First-principles data

Ge on the W site in tetragonal ditungsten boride (W2B) [I4/mcm] (1 out of 16) was studied in r2SCAN, where its substitution energy E_sub equals 2.24 eV.

S on the O site in hexagonal lanthanum yttrium oxide (LaYO3) [P6/mmm] (1 out of 18) was studied in HSE06, where its calculated widest gap in the density of states around E_F equals 3.015 eV and its calculated energy of the lowest unoccupied state relative to the highest occupied state equals 3.015 eV.

a (11-20)-oriented trigonal VMo3Ga2C2 surface [P3m1] (6.0 Å slab) was studied in HSE06 (remark: doubtful: it includes the strain energy of another functional's geometry), where its surface energy equals 2.58 J/m2.

trigonal Mg3MnN3 [P3] was studied in MGGAC, where its max. atomic spin moment m_s equals 1.924 Bohr magnetons.

a (010)-oriented monoclinic Nb2TiC3 surface [C2/m] (9.3 Å slab) was studied in PBEsol, where its work function Φ equals 3.86 eV.

a (100)-oriented tetragonal Sn4PSe3 surface [I4/mmm] (8.7 Å slab) was studied in r2SCAN, where its electronic DOS in a window of about ±0.2 eV centered on the Fermi energy equals 0.260 states/eV per atom.

AuCu2InSn4 [P-3m1] was studied in PBEsol, where its bulk modulus K equals 75 GPa.

a (110)-oriented monoclinic ordered Ba0.5Sr1.5Zn surface [C2/m] (8.6 Å slab) was studied in r2SCAN, where its electronic DOS in a window of about ±0.2 eV centered on the Fermi energy equals 1.139 states/eV per atom.

Within PBE0, triclinic ordered Li2MgSnSe0.5S3.5 [P1] (remark: doubtful: it includes the strain energy of another functional's geometry) is found to have an E_mix (ref. Li2MgSnS4 and Li2MgSnSe4, both Pc) of 0.630 meV atom⁻¹.

Within PBEsol, Mn on the Ti site (5-fold site) in tetragonal Ti2Ge [P4/nmm] (1 out of 16) is found to have a substitution energy E_sub of 1.71 eV.

Within r2SCAN+D3(BJ)+SOC, Pd on the Pt site in cubic V6PtIn [Pm-3] (1 out of 4) (remark: doubtful: it includes the strain energy of another functional's geometry) is found to have a substitution energy E_sub of 1.54 eV.

a (100)-oriented monoclinic Sc2V3O8 surface [C2/m] (9.9 Å slab) was studied in PBEsol, where its surface energy equals 1.61 J/m2.